Calculated properties

Hg5SeTe4 (Cm), Cd substituting for Hg (site 5 of 5), 1 in 15
functional: r2SCAN
substitution energy: -0.7 eV

kotulskite (PdTe) (P63/mmc), Br substituting for Te, 1 in 16
functional: optB88-vdW
density of states within about 0.4 eV of the Fermi level: 0.546 states/eV per atom

NbPt6Ni2, (100) thin film, about 11 Å thick (on the ordered crystal's own axes)
functional: r2SCAN
calculated band gap: 0.0 eV

Ca2Rh3NiGa4 (P-4m2), neutral Ga vacancy (site 2 of 3), 30-atom cell
functional: PBEsol
density of states within about 0.4 eV of the Fermi level: 0.435 states/eV per atom

Co4ZnSi3 (R3, #146), neutral missing Si atom (V_Si), 32-atom cell
functional: r2SCAN
remark: doubtful
net spin moment of the cell: 12.12 μB

VFeGa(110) surface (I4mm, #107), 6.0 Å film
functional: r2SCAN
density of states within about 0.2 eV of the Fermi level: 1.059 states/eV per atom

antiperovskite Ca3TlN, Na replacing Ca (Na_Ca), 1 in 24
functional: BEEF-vdW
substitution energy: 1.2 eV

K4LiCuAsSb (Cm)
functional: PBEsol+D3
formation energy: -0.4 eV/atom

CdHg2ZnTe4 (P-4m2, #115), neutral interstitial Te (Te_i), 32-atom cell
functional: HSE06
largest shift of a host atom: 1.437 Å

Sc8CN3S3 (R-3m, #166), neutral missing N atom (V_N), 30-atom cell, from the pure elements
functional: r2SCAN
formation energy: 4.7 eV

Sr2CoNbO6 (Fm-3m)
functional: optB88-vdW
calculated widest gap near the Fermi level: 0.631 eV
calculated gap between filled and empty levels: 0.631 eV

Sr2SnGe2 (P4/mbm, #127), neutral missing Ge atom (V_Ge), 30-atom cell
functional: r2SCAN
mean outward shift of the defect site's first shell of neighbours: -0.053 Å
largest shift of a host atom: 0.281 Å

Pd4Ni2Ge2Si(010) surface (Amm2, #38), 5.4 Å film
functional: HSE06
calculated band gap: 0.0 eV

HfTi3Ta4Cr4 (P2/m, #10)
functional: HSE06
volume: 16 Å³/atom

La2PtPdAs2 (P-6m2, #187)
functional: HSE06
calculated band gap: 0.0 eV

Ru6Ta3Mo3Ni4 (Fmm2)
functional: PBEsol
volume: 14 Å³/atom